Calculated properties

- Cd6S3TeSe2 in P31m, No. 157: r2SCAN meta-GGA (remark: doubtful: it includes the strain energy of another functional's geometry) mixing energy relative to Cd2SSe and Cd2STe in the P3m1 structure -0.846 meV/atom